{"compound": "lanthanum-doped tetragonal Hf0.5Zr0.5O2 (P42/nmc), 6.25% of cation sites, with O vacancies on 1.56% (compensating) plus 3.12% (uncompensated) of O sites", "system": "fully relaxed, single Hf15Zr15La2O61 SQS", "method": "r2SCAN+rVV10", "remark": "not checked against measurements; the tetragonal cell is distorted, and is tetragonal only on average", "mean optical permittivity": 5.29}
{"compound": "diamond cubic silicon", "system": "substitutional tellurium atom, charge +2, atom: Si with 3 Si at 2.35 Å and 1 Te at 2.62 Å, 2.6 Å from the defect", "method": "PBEsol ΔSCF on r2SCAN geometries", "remark": "such values missed their lab check; one k-point can split like atoms by about 0.3 eV; the frozen core may make Si's shifts 10 to 20% too large; less sure, as charge may have moved towards the hole", "core-level Si 2p binding-energy shift (relative to the perfect crystal) [eV]": 1.18}
{"compound": "native oxide of tungsten, modeled as amorphous WO3 with 4.1 OH per nm²", "system": "reaction O-[C5H13O2Si]* + Hf(NMe2)4 → O-Hf(NMe2)3* + [C5H13O2Si]NMe2 (Hf(NMe2)4 = tetrakis(dimethylamido)hafnium) at a full inhibitor layer of trimethoxy(propyl)silane (bound by Si(nPr)(OMe)3 + H* → SiC5H13O2* + CH4O; 2.0 per nm²), less one molecule per cell,, supercell area 1.46 nm², p_gas = 10 Pa", "method": "transition-state theory on r2SCAN+rVV10", "remark": "not checked against measurements; from a constrained structure, not a true saddle; one patch of a glass that a learned potential made; with estimated vibrations", "log10 of the prefactor of the reaction from the adsorbed state in s⁻¹ (250 °C)": 9.6, "log10 of the rate constant of the reaction from the adsorbed state in s⁻¹ (250 °C)": -4.8}
{"compound": "amorphous In-Zn oxide (In:Zn = 1:3)", "system": "O atom (bonded to 1 In and 4 Zn at 1.99 to 2.31 Å), defect-free, quenched sample 3", "method": "r²SCAN", "remark": "such values missed their lab check; a learned potential made the glass", "quadrupole coupling C_Q of ¹⁷O [MHz]": -1.23, "field-gradient asymmetry η": 0.49}